Calculated properties

| compound | space group | case | functional | result |
|---|---|---|---|---|
| GeS2 | - | sheet, +1.5% uniaxial strain in its plane, at right angles to a shortest lattice vector | vdW-DF-cx | theoretical smallest direct gap 1.449 eV |
| ilmenite-type MnSnO₃ | #148 | +3% biaxial strain in the (0001) plane, other dimensions held | HSE06 | net moment 0.00 μB per atom |
| WVS₂Te₂ | #156 | - | HSE06 | largest spin moment on one atom 1.424 μB |
| LaSn₂TaO₆ | #12 | - | MACE-MPA-0 (machine-learned potential) | shear modulus (Hill average) 39.52 GPa; Young's modulus (Hill average) 102.8 GPa |